DFT results

second transition state in the aqueous cleavage of the Ge-Ge bond of Ge(GeH3)(OH)2-GeH3 (a cluster model of germanium) by water, 2 further explicit waters, in pure water, direct path with no adduct; at this point: H transfer by ωB97M-V/SMD//B3LYP-D4 => partial charge on the central Ge from IAO population analysis 1.35 e, leaving-germanium IAO charge -0.22 e
the intermediate in the aqueous cleavage of the Ge-Ge bond of GeH2(GeH3)-GeH3 (a cluster model of germanium) by OH⁻, 2 further explicit waters, etchant at 1 mol/L, direct path with no adduct; at this point: with the bond broken and a new group on the center by ωB97M-V/SMD//B3LYP-D4 => partial charge on the central Ge from IAO population analysis 0.68 e, leaving-germanium IAO charge -0.41 e, Wiberg bond index (WBI) for the new Ge-O bond 0.72
second intermediate in the aqueous cleavage of the Ge-Ge bond of Ge(GeH3)(OH)2-GeH3 (a cluster model of germanium) by F⁻, 4 further explicit waters, etchant at 1 mol/L, associative path; at this point: with the bond broken and a new group on the center by ωB97M-V/SMD//B3LYP-D4 => partial charge on the central Ge from IAO population analysis 1.38 e, leaving-germanium IAO charge -0.38 e, Wiberg bond index (WBI) for the new Ge-F bond 0.60
fourth transition state in the aqueous cleavage of the Ge-Ge bond of Ge(OH)-Ge at a corner of a ten-atom cage cut from germanium and capped with H, as on a (111) face (a cluster model of germanium) by water, 3 further explicit waters, in pure water, associative path; at this point: H transfer by ωB97M-V/SMD//B3LYP-D4 => partial charge on the central Ge from IAO population analysis 0.88 e, leaving-germanium IAO charge -0.18 e
the third transition state in the aqueous cleavage of the Ge-Ge bond of GeH(GeH3)(OH)-GeH3 (a cluster model of germanium) by NH2O⁻, 3 further explicit waters, etchant at 1 mol/L, associative path; at this point: H transfer by ωB97M-V/SMD//B3LYP-D4 => partial charge on the central Ge from IAO population analysis 1.02 e, leaving-germanium IAO charge -0.08 e